Calculations on the reaction HfCp(NMe2)3 → Hf(C5H5)(NMe2)2* + NMe2* (HfCp(NMe2)3 = (cyclopentadienyl)tris(dimethylamido)hafnium) at a full inhibitor layer of thiophene (bound by thiophene → C4H3S* + ½ H2; 4.7 per nm²), less one molecule per cell, on bare Cu(111) surface (1.48 nm² cell) with rev-vdW-DF2//r2SCAN+rVV10 (remark: not checked against measurements; a surface atom is drawn up, over an unknown barrier; an unconfirmed saddle; the inhibitors move aside, over an unknown barrier) yield an apparent barrier (transition state vs. separated reactants) of 1.44 eV, an activation energy from the adsorbed state of 2.06 eV and a ΔETS = ETS(with inhibitor) − ETS(without inhibitor), best site on each surface of 1.64 eV.